crystal, case, theory, remark, "O 1s binding energy (referenced to the vacuum level of the adsorbate-free surface, calibrated to one measured line) [eV]", ΔBE(O 1s) vs. the substrate peak [eV], core-hole screening contribution to the O 1s BE shift relative to the substrate signal [eV]
α-cristobalite SiO2(101) with 2.4 OSiMe3 and 2.4 OH per nm², "O atom (in O2; bonded to O, and to Si of the surface) of reacted O2 (turned into CH3O2 (with CH3 from the slab, on Si)), coverage 0.61 per nm²", r2SCAN ΔSCF on r2SCAN+rVV10 geometries, "its lab check passed, but had no case like this; one of several forms of this termination; other products may be lower; less sure, as electrons probably drifted into a level that the hole pulls down", 537.95, 0.69, -0.45